DFT results

[DFT-PBEsol] VOCl (Pmmn): density of states within about 0.2 eV of the Fermi level = 0.796 states/eV per atom, spin polarisation near the Fermi level = 100 %, largest spin moment on one atom = 1.917 μB [experiment: ordered moment 1.48 μB (orthorhombic, for V, 4 K)]
[DFT-PBEsol] NiFe(100) (C2/m, No. 12), 8.1 Å film: density of states within about 0.2 eV of the Fermi level = 1.000 states/eV per atom, spin polarisation near the Fermi level = -65.30 %, largest spin moment on one atom = 2.734 μB
[DFT-PBE] PdAu, (11-20) slab, about 7 Å thick ({110} on the underlying cubic axes): density of states within about 0.2 eV of the Fermi level = 0.775 states/eV per atom
[DFT-PBEsol] Sr2N(11-20) (R-3m, No. 166), 9.5 Å film: density of states within about 0.2 eV of the Fermi level = 0.400 states/eV per atom
[DFT-r2SCAN] RhNiAs(100) (P4/nmm, No. 129), 7.1 Å film: density of states within about 0.2 eV of the Fermi level = 0.586 states/eV per atom
[DFT-PBEsol] AgCuAl2, (110) film, about 8 Å thick, with Pd for the outermost Ag (remark: doubtful): density of states within about 0.2 eV of the Fermi level = 0.324 states/eV per atom
[DFT-PBE] W2Mo(10-10) (P-3m1, No. 164), 7.7 Å film: density of states within about 0.2 eV of the Fermi level = 0.887 states/eV per atom
[LDA (VWN)] rock-salt YS(001), 16.6 Å film: density of states within about 0.2 eV of the Fermi level = 0.412 states/eV per atom
[DFT (LDA)] CuAuSn(001) (I4/mmm, No. 139), 6.5 Å film (remark: doubtful): density of states within about 0.2 eV of the Fermi level = 0.325 states/eV per atom
[optB88-vdW] MoGeSi (I4mm), (100) surface, 6.6 Å film: density of states within about 0.2 eV of the Fermi level = 0.782 states/eV per atom
[DFT-PBEsol] FeCoPd (I4mm), (110) surface, 5.8 Å film: density of states within about 0.2 eV of the Fermi level = 1.083 states/eV per atom, spin polarisation near the Fermi level = -70.48 %, largest spin moment on one atom = 2.946 μB
[DFT-PBE] PdZnAl4(100) (I422, No. 97), 12.4 Å film (remark: doubtful): density of states within about 0.2 eV of the Fermi level = 0.401 states/eV per atom
[DFT-PBE] L11 PtCu (R-3m), (11-20) surface, 8.2 Å film: density of states within about 0.2 eV of the Fermi level = 0.855 states/eV per atom
[DFT (LDA)] MnFePdNi (Pmm2, No. 25): density of states within about 0.2 eV of the Fermi level = 0.978 states/eV per atom, mean Fermi velocity = 2.819 10⁵ m/s, spin polarisation near the Fermi level = -36.56 %, largest spin moment on one atom = 3.171 μB
[DFT-PBE] rock-salt LaSb(001), 12.9 Å film: density of states within about 0.2 eV of the Fermi level = 0.120 states/eV per atom
[DFT-PBEsol] CaCd3 (Pm-3m), (111) surface, 7.9 Å film: density of states within about 0.2 eV of the Fermi level = 0.540 states/eV per atom
[DFT-r2SCAN] 1T-NbSe2, two-dimensional crystal, 3 layers: density of states within about 0.2 eV of the Fermi level = 0.536 states/eV per atom
[DFT-PBEsol] PtPdGeSi (Pmn21, No. 31): density of states within about 0.2 eV of the Fermi level = 0.254 states/eV per atom
[DFT-PBE] tetragonal WSi2(001) (I4/mmm, No. 139), 15.6 Å film: density of states within about 0.2 eV of the Fermi level = 0.355 states/eV per atom
[WC] cubic LaH2(111), 9.7 Å film: density of states within about 0.2 eV of the Fermi level = 0.201 states/eV per atom
[DFT-r2SCAN] TaVC2(110) (P4/mmm, No. 123), 8.6 Å film: density of states within about 0.2 eV of the Fermi level = 0.546 states/eV per atom
[DFT-r2SCAN] ordered Hf0.5Ti0.5Si2 (Amm2, No. 38): density of states within about 0.2 eV of the Fermi level = 0.206 states/eV per atom
[DFT-PBEsol] Fe2O3(0001) (R-3c, No. 167), 8.8 Å film: density of states within about 0.2 eV of the Fermi level = 0.767 states/eV per atom, spin polarisation near the Fermi level = -96.36 %, largest spin moment on one atom = 2.974 μB
[DFT-r2SCAN] LiAuSn2(10-10) (P-3m1, No. 164), 7.5 Å film: density of states within about 0.2 eV of the Fermi level = 0.330 states/eV per atom